a-SiO₂ after densification, reaction Si-O + HCl → Si-Cl + H-O of one molecule with one Si-O bond, for one representative 1.62 Å Si–O bond, attacked Si coordinated by 4 O, leaving O by 2 Si, Si–O–Si angle 139° | rev-vdW-DF2 on r²SCAN+rVV10 geometries (remark: not checked against measurements; the glass is a bond-switching model) | energy of the molecule beside the bond before it reacts (relative to the free gas and the empty glass) 0.84 eV
amorphous In-Ga-Zn oxide (In:Ga:Zn = 10:1:1), O atom (bonded to 3 In and 1 Zn at 2.09 to 2.27 Å), defect-free, quenched sample 7 | DFT (r2SCAN) (remark: such values missed their lab check; a learned potential made the glass) | quadrupole coupling C_Q of ¹⁷O -3.18 MHz | field-gradient asymmetry η 0.55
HfO₂ (Pca2₁), chromium diffusing interstitially, path: the lowest for long-range travel along one line, charge 0 | DFT (r2SCAN) (remark: a change of spin could lower the barrier; the supercell may bias an open shell's anisotropy; not checked against measurements) | lowest principal value of the saddle's elastic dipole less the ground state's orientation average (positive if it expands the crystal) -3.3 eV | middle principal value of the saddle's elastic dipole less the ground state's orientation average (positive if it expands the crystal) 6.8 eV | highest principal value of the saddle's elastic dipole less the ground state's orientation average (positive if it expands the crystal) 20.2 eV
otherwise H-covered Ge(001)-2×1, reaction SiH3* + H* → SiH2* + H2(g) (elimination from an adsorbed fragment; the group's H leaves with the other site's H) at neighbouring atoms of two dimers in one row (Ge-SiH3 and Ge-H), 2.56 nm² cell | HSE06-D3(BJ)//r²SCAN+rVV10 with a ωB97M-V cluster correction (remark: not checked against measurements) | reaction energy (to the separated products) 1.24 eV | reaction energy (to the adsorbed products, before desorption) 1.16 eV
corundum (Al₂O₃), vanadium incorporated on the aluminum sublattice, charge -1, spin 3/2, about C3 symmetry, nucleus: Al with 6 O at 1.88 to 1.96 Å, 2.63 Å from the atom with the most spin | DD-PBE0 on HSE06 geometries | quadrupole coupling eQVzz/h of ²⁷Al 1.54 MHz | net spin on the atom (in its Voronoi cell) 0.005 electrons
individual Ti atom on the (0001) surface of Mg | DFT (PBEsol) (remark: the same calculation in r2SCAN+rVV10 missed its lab check on metal adatoms) | adsorption energy from the free atom (negative if bound) -2.535 eV
the intermediate in the aqueous cleavage of the Sc-O bond of ScCl2(H2O)-OSc(OH)2(H2O) (a cluster model of Sc2O3) by HF, 3 further explicit waters, etchant at 1 mol/L, a path on which the metal first binds the new group; at this point: with the bond whole and a new group other than water on the metal | ωB97M-V/SMD//B3LYP-D4 | Sc-O Wiberg bond order (bond to the leaving group) 0.44 | intrinsic atomic orbital charge on the central Sc 1.18 e | intrinsic atomic orbital charge on the leaving O -0.82 e | Sc-F Wiberg bond order (new bond) 0.64
diffusion of the interstitial B in bulk C54 TiSi2 | DFT (PBEsol) (remark: the same calculation in r2SCAN missed its lab check) | migration barrier 1.75 eV
reaction MoO2(acac)2* + H* → MoO2(acac)* + Hacac* on Mo(110) precovered with 4.6 H per nm², 1.75 nm² cell, Hacac: acetylacetone (enol), acac: acetylacetonate | harmonic transition-state theory on rev-vdW-DF2 (remark: this method missed its lab check on clean surfaces' barriers; an adsorbed state may be short-lived; the barrier may be too high, as the path starts above the reactants' lowest state; the barrier may be too low, as DFT didn't follow the whole path; a lower path may have been missed; only an estimate, as no saddle converged; may be too fast, as any rise to the separated fragments isn't counted) | log10 of the forward rate constant in s⁻¹ (200 °C, per site at unit coverages) -8.0 | log10 of the forward rate constant in s⁻¹ (300 °C, per site at unit coverages) -4.1 | log10 of the forward rate constant in s⁻¹ (400 °C, per site at unit coverages) -1.4
thermal ALD of CoSi2 on Co/Si-terminated CoSi2(110) from CoCp(CO)2, then SiH4, then H2, doses: 10 Pa for 2 s then 100 Pa for 10 s then 100 Pa for 10 s, with 5 s purges | a mean-field microkinetic model on rev-vdW-DF2 (worse than guessing on published processes) (remark: this model missed its lab check; the precursor already loosens a ligand as it lands; the model has no sink for the precursor's carbon, so any that stays limits growth; no growth of CoSi2, with solid SiC favoured; that may be false, as this functional puts deposition too far uphill) | net Co growth per cycle (200 °C) 0.00 atoms/nm² | net Si growth per cycle (200 °C) 0.00 atoms/nm² | net Co growth per cycle (300 °C) 0.030 atoms/nm² | net Si growth per cycle (300 °C) 0.059 atoms/nm²
MoC (P-6m2), Ag migration by the vacancy mechanism, on C's site, paired with a vacancy of C | RPBE on r²SCAN geometries (remark: the same calculation in r2SCAN missed its lab check; an upper bound) | activation energy of diffusion at a fixed vacancy concentration 1.96 eV
m-O₂Zr, defect pair of carbon incorporated on the oxygen sublattice and magnesium incorporated on the zirconium sublattice, charge -1, spin 1/2, on the O site with 3 Zr at a mean 2.09 Å, about C1 symmetry, nucleus: O with 4 Zr at 2.15 to 2.29 Å, 4.77 Å from the atom with the most spin | hybrid DFT (HSE06) (remark: this charge is never the stable one) | principal ¹⁷O hyperfine value (smallest in size) -3.13 MHz | principal ¹⁷O hyperfine value (middle in size) -3.16 MHz | principal ¹⁷O hyperfine value (largest in size) -6.46 MHz | core-polarization part of the isotropic ¹⁷O hyperfine coupling 0.79 MHz
amorphous Ga-Zn oxide (Ga:Zn = 5:1), O atom (neighbours Ga at 1.75 Å (which has 4 O), Ga at 1.79 Å (5 O)), defect-free, quenched sample 4, 1 eV broadening, energy scale calibrated to ZnO's measured peak | r²SCAN with half a core hole (remark: such values missed their lab check; a learned potential made the glass) | onset of the O K-edge absorption (where the cross-section reaches 0.25 Mb) 531.83 eV | centroid of the O K-edge absorption (over 528 to 548 eV) 539.25 eV | peak energy of the O K-edge absorption (1st of 3 peaks) 535.3 eV | peak energy of the O K-edge absorption (2nd of 3 peaks) 539.0 eV | peak energy of the O K-edge absorption (3rd of 3 peaks) 544.7 eV
Ni₃Si (Pm-3m), Rh impurity, element-rich limits at μi = μi(pure element) or where a vacancy formation energy reaches zero, other compounds neglected | PBEsol on r²SCAN geometries (remark: not checked against measurements) | equilibrium activation energy of diffusion as an interstitial, from its most stable site (Ni-rich) 4.81 eV | equilibrium activation energy of diffusion as an interstitial, from its most stable site (Si-rich) 5.51 eV
H/Si(110) (initially one H atop each surface Si) with 0.8 × 10¹⁴ cm⁻² of added HCl, recoil ejection of Cl from the surface, PKA: Cl with 1 Cl–Si bond to the surface, depth from topmost atom: 0.85 Å, E_PKA = 5.128 eV, direction: outward normal, cell: 1.25 nm², temperature: 0 K, one trajectory | r²SCAN molecular dynamics | kinetic energy of the Cl along the normal (at 10.04 fs) 4.34 eV | kinetic energy of the Cl along the normal (at 21.86 fs) 3.13 eV | kinetic energy of the Cl along the normal (at 35.03 fs) 2.14 eV | kinetic energy of the Cl along the normal (at 50.43 fs) 1.39 eV | kinetic energy of the Cl along the normal (at 72.43 fs) 0.85 eV | kinetic energy of the Cl along the normal (at 96.63 fs) 0.62 eV
single Si adatom on 4H-SiC(0001), with one H on each top Si atom | HSE06//r²SCAN+rVV10 (remark: the same calculation in r2SCAN+rVV10 missed its lab check on barriers; the adatom is metastable, as it's lower once it enters or rearranges the surface; it has partly or wholly broken a bond of the surface) | hopping diffusion barrier in the easiest direction 1.258 eV